Calculated properties

crystal, symmetry, system, method, remark, result
antiparallel PtS2/GaS heterobilayer with AbbA AcB stacking (PtS2 on top), -, "site letters run upward, cations lowercase and anions uppercase, layers constrained to equal in-plane lattice constants", LDA, not checked against measurements, "stacking energy relative to AbbA BaC 61.39 meV per unit cell; interlayer distance between facing atomic planes 3.658 angstrom; out-of-plane potential difference (top minus bottom, in vacuum) -64.0 mV"
amorphous TiO2 with 4.1 OH/nm², -, "reaction O-H* + MoO2Cl2 → O-MoO2Cl* + HCl at a full inhibitor layer of trimethoxy(propyl)silane (bound by Si(nPr)(OMe)3 + H* → SiC5H13O2* + CH4O; 2.0 per nm²), less one molecule per cell,, 1.46 nm² supercell, gas pressure 10 Pa", transition-state theory on rev-vdW-DF2//r²SCAN+rVV10, not checked against measurements; one patch of a glass that a learned potential made; with estimated vibrations, "Arrhenius E_a of the reaction from the adsorbed state at 400 °C 0.97 eV; lg(k/s⁻¹) for the reaction starting from the adsorbed state, 400 °C 5.6; log10(k_rev/s⁻¹) at 400 °C 9.2; E_A (Arrhenius) for volatile product desorption at 400 °C 0.33 eV; lg(k_des/s⁻¹) for gaseous product desorption, T = 400 °C 12.6; log10 of the reactive sticking coefficient at 400 °C -4.8"
polar orthorhombic (Pca21) Hf0.5Zr0.5O2 with Sc on 3.12% of the cation sites and P on 3.12% of the cation sites, -, "stress-free, one quasi-random Hf15Zr15ScPO64 cell, single domain, axis 1 the long one and 3 along the polarization as counted from fluorite", HSE, not checked against measurements, piezoelectric tensor component e33 -1.26 C m⁻²; piezoelectric tensor component e31 -2.12 C m⁻²; piezoelectric tensor component e32 -1.65 C m⁻²; piezoelectric tensor component e15 -0.30 C m⁻²; piezoelectric tensor component e24 0.54 C m⁻²
Ir, "Fm-3m, cubic", P diffusing interstitially, PBEsol on rescaled r²SCAN geometries, "not checked against measurements; the small cell strains the interstitial, raising its energy; the small cell strains the saddle, raising its energy", classical energy barrier to three-dimensional migration (no ZPE) 2.30 eV; ZPE-corrected 3D migration barrier (ZPE from r2SCAN) 2.28 eV
corundum (Al2O3), -, "nearest-neighbor V_Al–N_O pair, charge-state-specific ground-state geometry", r²SCAN, the supercell may bias an open shell's anisotropy; not checked against measurements, "lowest eigenvalue of the elastic dipole tensor in charge state -1, with the Fermi level at the VBM (positive for lattice expansion) -3.7 eV; middle principal elastic dipole moment at charge -1, Fermi level at VBM (sign convention: positive expands the crystal) 6.8 eV; largest eigenvalue of the defect force-dipole tensor at charge -1, with the Fermi level at the valence band edge (positive when the defect expands the lattice) 15.6 eV"
wurtzite AlN with Be on 2.08% of the cation sites and O on 2.08% of the anion sites, -, "stress-free, one quasi-random Al47BeN47O cell, lowest unconstrained path found for polarization reversal in 48 formula units", LDA, not checked against measurements, "energy barrier to polarisation reversal, ΔE_b 92.4 meV per formula unit"
SiH2Cl* → SiHCl* + H* on the Si-terminated C54-TiSi2(111) surface, -, -, rev-vdW-DF2, not checked against measurements, Δ_rE for separately adsorbed species -0.24 eV
rutile GeO2, "P42/mnm, tetragonal", "vacant Ge lattice site, q = -4, defect density 1×10²⁰ cm⁻³, without phonon-carrier scattering, orientational average", r²SCAN + T-matrix and Boltzmann transport, this method missed its lab check on dopants that give free carriers; the defect's scattering is probably a little low; the change in the bonds probably reaches beyond the atoms calculated; a lower structure may have been missed; this charge state may not be the stable one, relative decrease in lattice thermal conductivity κ_L at 300 K 35 %; additional thermal resistivity at 300 K 10 m K/kW
"B2H6 on mono-H-terminated Si(100)-(2×1), both dimer atoms carrying one H each", -, molecularly adsorbed at 0.85 per nm², r²SCAN+rVV10, -, "deformation energy of the substrate 0.00 eV; distortion energy of the adsorbate, E_dist,ads 0.00 eV; E_int between the deformed adsorbate and surface -0.18 eV; dispersion component of the adsorption energy from the nonlocal correlation functional -0.15 eV"
NH2* on Rh(111), -, supercell area of 1.01 nm², rev-vdW-DF2, "a forced packing, past saturation", "mean formation energy per adsorbate at 15.9 per nm², against NH3(g) and H2(g) 0.93 eV"
surface reaction CCHCCHCH(C)O* + O* ⟶ CCHCCCH(C)O* + OH* on the Ru(10-15) slab, -, -, rev-vdW-DF2, not checked against measurements, Δ_rE for separately adsorbed species 0.48 eV
"EtSH adsorbed on bare α-quartz SiO2(0001), closed by siloxane bridges", -, molecularly adsorbed at 0.70 per nm², RPA+rSE@PBEsol//r²SCAN+rVV10, not checked against measurements, E_ads (negative for stable adsorption) -0.27 eV